Simulation summary

Formula	Symmetry	Case	Theory	Electron affinity χ [eV]
CaMgSnO4	Imma	(001) surface, ending in Ca over 2 O, from the bulk band edges	r²SCAN	1.9
(1 0 1)-oriented C5H10N7NaO2 surface	P-1	H (out of NaH) termination above O (out of H2O), 2 H (out of H2O), N, CN, Na (out of NaH) and N, from the bulk band edges	r2SCAN+rVV10	1.2
(0 0 1)-oriented CuWO3F2 surface	P21/m	half a layer of Cu termination above 2 F, from the bulk band edges	r²SCAN	6.4
(1 0 -1)-oriented CoMn(PO4)2 surface	P21/m	2 O termination above O, from the bulk band edges	HSE06	6.6
(0 0 1)-oriented β-MgMoO4 surface	-	O (out of MgO) termination above Mo, from the bulk band edges	HSE06	4.1
(10-11)-oriented K3Mo2Br9 surface	P63/m	Br termination above K, from the bulk band edges	HSE06	2.9
(1 0 -1)-oriented M'-YTaO4 surface	-	O termination above O and YTa, from the bulk band edges	r²SCAN	2.7
(0 1 0)-oriented AgInTeS surface	Cc	Ag termination above InTeS, from the bulk band edges	HSE06	4.6